Calculated properties

HISS run on Pb₂CaSrO₆ in Pmc2₁ finished: calculated smallest direct gap = 1.925 eV
HSE run on ordered CdS₀.₇₅Se₀.₂₅ in P3m1 finished: calculated smallest direct gap = 1.731 eV
HISS run on Ga₂Tl₂S₃Te in P3m1, external pressure of 2 GPa finished: calculated smallest direct gap = 0.949 eV
MS1 run on high-pressure clinoenstatite (MgSiO3) in C2/c, -1.5% biaxial strain in the (001) plane finished: calculated smallest direct gap = 5.598 eV; vs expt.: unstrained MgSiO3 (enstatite, Pbca): band gap = 8.8 eV (300 K, normal-incidence specular reflectance)